Calculated properties

Calculations on Ca1 Zn1 in Pm-3m with DFT-r2SCAN yield a density of 3.59 g/cm³, an energy above competing phases of 22 meV/atom, a cohesive energy of 2.01 eV/atom and a states at Fermi level of 0.60 per eV per atom. Measurements on Ca1 Zn1 (CrB type, Cmcm) find a density of 3.23 g/cm³ (X-ray density, X-ray diffraction).